Simulation summary

* the gas-phase dissociative electron attachment e⁻ + AlMe(OSiMe3) → Al(OSiMe3) + CH3⁻: r²SCAN-D4//ωB97X-D3(BJ) (remark: not checked against measurements) thermochemical threshold energy at 0 K 1.63 eV
* anatase TiO2 with 1 Y for Ti and 1 Cl for O in 16 formula units, lowest arrangement found, stress-free, space group Pm, the ideal anatase cell's axes a ≤ b, single domain at 0 K and fixed strain: DFT (LDA) (remark: the same calculation in r2SCAN+rVV10 missed its lab check; the cell is polar, so this may be a frozen ferroelectric's response; its symmetry isn't settled; one mode may be slightly unstable) permittivity between fields of ±1 MV/cm (along b) 65.8, polarization induced by 1 MV/cm (along b) 5.73 μC/cm², energy density stored at 1 MV/cm (along b) 2.44 J/cm³
* amorphous In-Ga-Zn oxide (In:Ga:Zn = 2:3:1), O atom (neighbours Ga at 1.85 Å (which has 5 O), Zn at 2.01 Å (5 O), In at 2.20 Å (5 O), In at 2.26 Å (6 O); 2.84 Å from the defect) at an O vacancy (charge +1; the missing O was bonded to 2 In and 2 Ga; nearest metals Ga at 1.9 Å, In at 2.0 Å, In at 2.6 Å, Ga at 2.7 Å and Zn at 3.0 Å): DFT (r2SCAN) (remark: a learned potential made the glass; this form is never the stable one in HSE06) net s spin on the atom (in its PAW sphere) 0.005 electrons, net p spin on the atom (in its PAW sphere) 0.056 electrons
* two-atom system of uncharged Kr and Xe in free space, lowest electronic state found, positive when Xe carries the partial positive charge: scalar-relativistic r²SCAN dipole moment (1.3 Å apart) 0.33 D, dipole moment (1.4 Å apart) 1.03 D, dipole moment (1.5 Å apart) 0.83 D, dipole moment (1.6 Å apart) 0.48 D, dipole moment (1.8 Å apart) -1.05 D, dipole moment (2 Å apart) -1.44 D
* hydroxylated (0001) surface of α-Al₂O₃ with a bridging OH density of 15.3 nm⁻², O atom (in CH3O3S, which has no bond to the surface; bonded to S; accepting 2 H bonds from O) of reacted MeSO3H (split into CH3O3S (with no bond to the surface) and H (on O)), areal coverage of 0.73 per square nanometer: r²SCAN on r²SCAN+rVV10 geometries (remark: other products may be lower) Bader charge of O (ground state) -1.37 e, Bader charge of O (with the core hole, counting its charge) -0.77 e, adsorbate's gain of Bader electrons with the core hole (which overstates the charge transfer) 0.12
* polar orthorhombic HfO₂ (space group 29) with cation-site Mn at 6.25% and compensating O vacancies on 3.12% of the O sublattice, zero stress, one Hf₃₀Mn₂O₆₂ special quasirandom structure (SQS): hybrid DFT (HSE06) (remark: not checked against measurements) lattice constant a 5.239 Å, lattice constant b 5.030 Å, lattice constant c 5.089 Å
* L12 scandium trialuminide (No. 221), Cd_Al defect: DFT (PBEsol) (remark: not checked against measurements) change in formation energy at a hydrostatic volume change of -1.5% 44 meV, change in formation energy at a hydrostatic volume change of +1.5% -42 meV, change in formation energy at -2% biaxial strain in the (001) plane in the most favourable orientation 83 meV, change in formation energy at +2% biaxial strain in the (001) plane in the most favourable orientation -103 meV, change in formation energy at -1% strain under uniaxial stress along [100] in the most favourable orientation 10 meV, change in formation energy at +1% strain under uniaxial stress along [100] in the most favourable orientation -22 meV
* gas-phase ligand-exchange reaction MoO₂Br₂ + BCl₃ → MoO₂BrCl + BBrCl₂: ωB97M-V//ωB97X-D3(BJ) (remark: not checked against measurements) reaction enthalpy at 298 K 16.1 kJ/mol, Gibbs energy of reaction at 100 °C and 1 bar 10.0 kJ/mol, Gibbs energy of reaction at 200 °C and 1 bar 8.2 kJ/mol, Gibbs energy of reaction at 300 °C and 1 bar 6.4 kJ/mol, Gibbs energy of reaction at 400 °C and 1 bar 4.6 kJ/mol
* one absorbed water molecule (undissociated or split into a hydroxyl pair) in an amorphous oxide with cation ratio In:Ga:Zn = 4:1:1, at a site beside a void where it rests at charge 0 as two hydroxyls, with O bonded to Ga at 2.04 Å, In at 2.34 Å, In at 2.38 Å, and O bonded to In at 2.21 Å, In at 2.24 Å, In at 2.28 Å, Fermi level at the conduction band minimum, against water vapour: HSE06 (relaxed in HSE06) (remark: a learned potential made the glass; not checked against measurements, and a related check on crystals missed; without dispersion; one site in one model) formation energy (charge 0) -0.97 eV
* the aqueous reaction HF + Si(NH2)(NHSiH3)3 → SiF(NHSiH3)3 + NH3, undissociated molecules at 1 mol/L in pure water, no explicit solvent: PBE0-D3(BJ)/SMD//B3LYP-D4 (remark: checked against only a few measurements; the continuum hydrates HF too weakly) Gibbs energy of reaction at 25 °C -86.0 kJ/mol
* bare (1̄11) surface of monoclinic HfO₂, O atom (in HO2; bonded to O, and to 2 Hf of the surface) of reacted H2O2 (split into HO2 (on Hf) and H (on O)), areal coverage of 0.76 per square nanometer: r²SCAN ΔSCF on r²SCAN+rVV10 geometries (remark: not checked against measurements; other products may be lower; less sure, as electrons probably drifted into a level that the hole pulls down) core-level O 1s binding-energy shift (relative to O bonded to H and O in gaseous H2O2) -3.51 eV, final-state (screening) part of the O 1s shift (relative to O bonded to H and O in gaseous H2O2) -3.19 eV
* amorphous phase of In-Ga-Zn-O with 1:2:1 cation stoichiometry, H atom (of a hydroxyl; nearest O at 0.977 and 1.90 Å; its O has In at 2.21 Å (which has 6 O), In at 2.25 Å (5 O)) at interstitial H (charge +1; as a hydroxyl; nearest metals Ga at 2.4 Å, In at 2.6 Å, In at 2.7 Å, In at 2.9 Å and In at 3.0 Å): HSE06 on r²SCAN geometries (remark: such values missed their lab check, which had only other elements; a learned potential made the glass) quadrupole coupling C_Q of ²H 0.256 MHz, field-gradient asymmetry η 0.07
* Janus 2H WSSe monolayer (no substrate) with substitutional Cl_Se: rev-vdW-DF2 (remark: not checked against measurements) formation energy when neutral (from Cl2 gas and solid Se) 1.05 eV
* •Si≡O3 defect near the interface of SiO₂ on Si-strained Si₀.₅Ge₀.₅(001), 3.6 Å into the amorphous SiO2 from interface 2, total charge 0, reaction: Si• + H2O → Si-OH + H: HISS (remark: one path at one site in one model; an end point may not be fully relaxed; the path dips below its start; the path dips below its end; not checked against measurements) reaction energy (final less initial state) -0.41 eV
* inward migration of C at the Mo₃Si(110) surface with Si termination, 1.5 × 10¹⁴ C atoms/cm², from the preferred adsorption site to the preferred site up to 2.15 Å below the surface: r²SCAN+rVV10 + harmonic transition-state theory on rescaled rev-vdW-DF2 geometries and vibrations (remark: not checked against measurements) log10 of the rate constant in s⁻¹ (200 °C) 4.5, log10 of the rate constant in s⁻¹ (300 °C) 6.0, log10 of the rate constant in s⁻¹ (400 °C) 7.0
* rhodium monosilicide (RhSi) (No. 198), slip on (001) with slip vector [010], interplanar spacing 1.43 Å at the slip plane: DFT (r2SCAN) (remark: not checked against measurements) unstable stacking fault energy (relaxed only along the normal) 1113 mJ/m², fraction of the slip at the energy's maximum (relaxed only along the normal) 0.28, greatest restoring stress (relaxed only along the normal) 14.65 GPa